Within r2SCAN on r2SCAN+rVV10 geometries, the reaction La-O + NH3 → La-NH2 + H-O of one molecule with one La-O bond in amorphous phase of La2O3 (for a single typical 2.34 Å bond, target La 7-fold coordinated by O, leaving O 4-fold by La at 96°, 102° and 102° to the bond) (remark: not checked against measurements; a learned potential made the glass; other bonds change too; the search is unsure in glasses with a metal) is found to have an energy of the molecule beside the bond before it reacts (relative to the free gas and the empty glass) of 0.10 eV. The reaction Si-O + HF → Si-F + H-O of one molecule with one Si-O bond in amorphous phase of Na2Si2O5 (representative scissile bond of 1.67 Å, attacked Si center 4-fold coordinated by O, departing O 2-fold by Si with a bond angle of 128°) was studied in PBE0-D3(BJ) on r2SCAN+rVV10 geometries (remark: not checked against measurements; a learned potential made the glass; other bonds change too; the search is unsure in glasses with a metal), where its energy of the molecule beside the bond before it reacts (relative to the free gas and the empty glass) equals -0.96 eV. The reaction Ge-Ge + HF → Ge-F + H-Ge of one molecule with one Ge-Ge bond in amorphous GeSe (at one 2.59 Å bond picked for a low transition state, with the attacked Ge bonded to 2 Se and 1 Ge, and the leaving Ge to 3 Se and 1 Ge at angles of 107°, 116° and 122° to the bond) was studied in r2SCAN on r2SCAN+rVV10 geometries (remark: not checked against measurements; a learned potential made the glass), where its energy of the molecule beside the bond before it reacts (relative to the free gas and the empty glass) equals 0.00 eV.